Simulation summary

[HSE06] HfO8Sn3 (Pmmm, #47), neutral vacant tin site (site 3 of 3), 24-atom cell: calculated maximum bandgap in the neighbourhood of the Fermi energy = 0.705 eV, calculated highest occupied to lowest unoccupied eigenvalue gap = 0.274 eV, net spin magnetization integrated over the cell = 4 μB, maximum spin magnetic moment on a single atom = 0.577 μB
[PBE] ZrSnS4, Ga substituting for Sn in a sheet, 16.7% Ga: calculated maximum bandgap in the neighbourhood of the Fermi energy = 0.454 eV, calculated highest occupied to lowest unoccupied eigenvalue gap = 0.000 eV
[rSCAN] ordered Ag2S0.5Se0.5 (Amm2, #38): calculated maximum bandgap in the neighbourhood of the Fermi energy = 0.950 eV, calculated highest occupied to lowest unoccupied eigenvalue gap = 0.950 eV
[HSE03] Hf2SnGeO8 (Immm), neutral O vacancy (next to 2 Hf and 1 Sn), 36-atom cell: calculated maximum bandgap in the neighbourhood of the Fermi energy = 2.693 eV, calculated highest occupied to lowest unoccupied eigenvalue gap = 2.693 eV
[PBEsol] ordered Si0.5Ge2.5N4 (Pm, #6): calculated maximum bandgap in the neighbourhood of the Fermi energy = 2.498 eV, calculated highest occupied to lowest unoccupied eigenvalue gap = 2.498 eV
[LDA] MgZnO2 (P-4m2), neutral Zn vacancy, 32-atom cell: calculated maximum bandgap in the neighbourhood of the Fermi energy = 2.235 eV, calculated highest occupied to lowest unoccupied eigenvalue gap = 0.000 eV [experimental value: Mg0.5Zn0.5O (alloy): band gap = 4.5 eV (film, metastable solid solution)]
[PBEsol] Ga2InP3 (Imm2, #44), under -1% of biaxial strain in the (001) plane (on the ordered crystal's own axes): calculated maximum bandgap in the neighbourhood of the Fermi energy = 1.248 eV, calculated highest occupied to lowest unoccupied eigenvalue gap = 1.248 eV
[PBE+D3(BJ)] Sn3GeO8 (Immm), neutral Sn vacancy (site 2 of 2), 24-atom cell: calculated maximum bandgap in the neighbourhood of the Fermi energy = 1.044 eV, calculated highest occupied to lowest unoccupied eigenvalue gap = 0.000 eV
[r2SCAN+rVV10] Bi2GeSe2Te2 (R3m, #160), arsenic dopant on a selenium site (next to 6 Bi), 1 in 8 (remark: doubtful: the k-points may have missed a band edge, or a crossing of bands): calculated maximum bandgap in the neighbourhood of the Fermi energy = 0.409 eV, calculated highest occupied to lowest unoccupied eigenvalue gap = 0.000 eV
[HSE06@PBE] Cl8Li6Mg (I4/mmm, #139): calculated maximum bandgap in the neighbourhood of the Fermi energy = 7.575 eV, calculated highest occupied to lowest unoccupied eigenvalue gap = 7.575 eV
[HSE06@PBE] Ca3F8Pb (Pm-3m, #221), neutral oxygen interstitial, 24-atom cell (remark: doubtful): calculated maximum bandgap in the neighbourhood of the Fermi energy = 4.242 eV
[HSE06@PBE] AsGa3PSb (Imm2, #44): calculated maximum bandgap in the neighbourhood of the Fermi energy = 0.977 eV, calculated highest occupied to lowest unoccupied eigenvalue gap = 0.977 eV
[HSEsol] 2H-Se2W (P63/mmc, #194), under +1% of biaxial strain in the (0001) plane: calculated maximum bandgap in the neighbourhood of the Fermi energy = 1.303 eV, calculated highest occupied to lowest unoccupied eigenvalue gap = 1.303 eV [experimental value: unstrained Se2W (2H, P63/mmc): band gap = 1.2 eV (bulk, indirect)]
[PBEsol] Ga3PAs2 (Imm2), N substituting for P, 1 in 5: calculated maximum bandgap in the neighbourhood of the Fermi energy = 0.435 eV, calculated highest occupied to lowest unoccupied eigenvalue gap = 0.435 eV
[HSE06] SSeW, two-dimensional crystal: calculated maximum bandgap in the neighbourhood of the Fermi energy = 2.338 eV, calculated highest occupied to lowest unoccupied eigenvalue gap = 2.338 eV
[HSEsol] Na8Li4Mn2BrCl15 (P-4m2): calculated maximum bandgap in the neighbourhood of the Fermi energy = 5.147 eV, calculated highest occupied to lowest unoccupied eigenvalue gap = 5.147 eV, maximum spin magnetic moment on a single atom = 4.498 μB